First-principles data

DFT-HSE06 predicts that a Ta_Si center in silicon (Si) (charge 0, spin 1/2, about D2d symmetry, nucleus: Si with 4 Si at 2.35 to 2.36 Å, 7.71 Å from the atom with the most spin, mean of 8 alike) (remark: the isotropic part lacks core polarization) has a Si-29 contact hyperfine constant of -1.63 MHz and a ²⁹Si dipolar hyperfine coupling T (A∥ = a_iso + 2T) of 0.08 MHz.